Within CCSD(T)//ωB97X-D3(BJ), the gas-phase dissociative electron attachment e⁻ + InMe2Cl → InMeCl⁻ + CH3 (remark: not checked against measurements) is found to have a thermochemical threshold energy at 0 K of 0.51 eV.
B<sub>2</sub>Ni<sub>2</sub>Y (space group C2/c, No. 15) (r2SCAN-optimized geometry with lattice parameters b < c < a) was studied in DFT-r2SCAN, where its mean Fermi velocity equals 3.81 ×10⁵ m/s.
Within r²SCAN+rVV10, a free-standing (111) slab of monoclinic (P21/c) ZrO<sub>2</sub> with 5 cation layers (with 3 adsorbed NH<sub>3</sub> per face in a 49 Å² surface unit cell) (remark: not checked against measurements) is found to have an effective coordination number in cation layer 1 (counted from the surface, mean of both faces) of 6.3, an effective coordination number in cation layer 2 (counted from the surface, mean of both faces) of 6.7 and an effective coordination number in cation layer 3 (counted from the surface, mean of both faces) of 6.7.
Within HSE06 ΔSCF on r²SCAN+rVV10 geometries, a C atom (bonded to H, 2 C and Ru, and to Hf of the surface) of intact adsorbed Ru(EtCp)2 on HfO<sub>2</sub>(-111) (monoclinic, clean surface) (θ = 0.76 nm⁻²) (remark: its lab check passed, but had no case like this) is found to have a core-level C 1s binding energy (from the vacuum level of the adsorbate-free surface, calibrated to one measured line) of 289.83 eV.
AlN (wurtzite), Mg content 8.33% and Si content 8.33% of cation sites ((0001) layer biaxially strained by +3%, one quasi-random Al<sub>40</sub>Mg<sub>4</sub>Si<sub>4</sub>N<sub>48</sub> structure, one polar domain) was studied in DFT (LDA) (remark: not checked against measurements), where its elastic constant C11 equals 328 GPa, its elastic constant C12 equals 100 GPa, its elastic constant C13 equals 110 GPa, its elastic constant C33 equals 256 GPa and its elastic constant C44 equals 122 GPa.
Within DFT-HSE06, Ti on Ge's site in alpha-GeSe (space group Pnma) (remark: a charge may not be stable; a further charge may be stable; this method missed its lab check) is found to have a lowest stable charge of -2 e.
Within DFT-HSE06, Hf<sub>0.5</sub>Zr<sub>0.5</sub>O<sub>2</sub>:Lu,Ta (6.25 and 6.25 cat%, respectively) in the monoclinic P21/c phase (fully relaxed, single Hf<sub>14</sub>Zr<sub>14</sub>Lu<sub>2</sub>Ta<sub>2</sub>O<sub>64</sub> SQS) (remark: not checked against measurements) is found to have a theoretical band gap (counting any defect levels) of 5.17 eV.
the reaction MoO(CH3)Cl2* + H* → MoOCl2* + CH4* on Mo(110) was studied in RPBE//rev-vdW-DF2 (remark: a bond is so stretched that an adsorbate may be little more than its pieces; a lower path, on which other bonds change too, may exist; the barrier may be far too high, as the path may not begin at the reactant's lowest pose; further bonds break past the saddle), where its activation barrier from the separately adsorbed reactants equals 1.70 eV.
N occupying the oxygen site in amorphous 3:2:1 In-Ga-Zn oxide (first coordination shell of the O site before defect formation: Ga 1.89 Å, Zn 1.94 Å, In 2.18 Å, In 2.49 Å) was studied in HISS (remark: a learned potential made the glass; not checked against measurements, and a related check on crystals missed; a single hole may be bound too weakly; one site in one model), where its transition level below conduction band (+1/0) equals 1.65 eV, its transition level below conduction band (0/-1) equals 1.20 eV, its transition level above valence band (+1/0) equals 1.79 eV and its transition level above valence band (0/-1) equals 2.23 eV.
Within DFT-r2SCAN, diffusion of the interstitial N in bulk CsCl-type NiAl (remark: not checked against measurements) is found to have a migration barrier of 0.54 eV.
Within harmonic transition-state theory on optB88-vdW//rev-vdW-DF2, *Al(CH<sub>3</sub>)<sub>3</sub>F → *Al(CH<sub>3</sub>)<sub>3</sub> + *F over Rh(111) (remark: the same calculation in rev-vdW-DF2 missed its lab check on barriers; a bond is so stretched that an adsorbate may be little more than its pieces; a pose with a barely broken bond is lower; only an estimate, as no saddle converged) is found to have a log10 of the forward rate constant in s⁻¹ (200 °C) of 7.3, a log10 of the forward rate constant in s⁻¹ (300 °C) of 8.1 and a log10 of the forward rate constant in s⁻¹ (400 °C) of 8.6.
boron-doped wurtzite Al<sub>0.75</sub>Sc<sub>0.25</sub>N (12.5% of cation sites) (σ = 0, Al<sub>30</sub>Sc<sub>12</sub>B<sub>6</sub>N<sub>48</sub> SQS (one configuration), homogeneous P reversal, wurtzite → h-BN-like → inverted wurtzite) was studied in DFT-r2SCAN, where its spontaneous polarization (half the charge switched along c) equals 115.3 μC/cm².
A neutral Be atom on In's site in H-covered InP(001)-2×2 (one H on each dimer, 1.39 nm² cell) was studied in rev-vdW-DF2//r²SCAN+rVV10 (remark: r2SCAN+rVV10 missed its lab check; a carrier lies partly on the slab's underside; may include the trapping of the dopant's carrier), where its segregation energy from the tenth atomic layer to the second atomic layer (negative if favourable) equals 0.22 eV, its segregation energy from the tenth atomic layer to the fourth atomic layer (negative if favourable) equals -0.38 eV, its segregation energy from the tenth atomic layer to the sixth atomic layer (negative if favourable) equals -0.06 eV and its segregation energy from the tenth atomic layer to the eighth atomic layer (negative if favourable) equals -0.10 eV.
the reaction CH2CHC* → CHCHC* + H* on Si-terminated Mo3Si(110) was studied in r²SCAN+rVV10//rev-vdW-DF2 (remark: the same calculation in rev-vdW-DF2 missed its lab check), where its activation barrier from the adsorbed reactant equals 0.82 eV.
the gas-phase dissociative ionization e⁻ + InMe(NH2) → InMe⁺ + NH2 + 2 e⁻ was studied in B2GP-PLYP-D3(BJ)//ωB97X-D3(BJ) (remark: not checked against measurements), where its thermochemical threshold energy at 0 K equals 8.90 eV.
A manganese-for-aluminum substitution (Mn<sub>Al</sub>) in sapphire (Al<sub>2</sub>O<sub>3</sub>) (charge state +1, 3 unpaired electrons) was studied in DFT-PBEsol, where its on-site force constant of Mn (softest direction) equals 29.6 eV/Å², its on-site force constant of Mn (intermediate direction) equals 31.7 eV/Å² and its on-site force constant of Mn (stiffest direction) equals 31.7 eV/Å².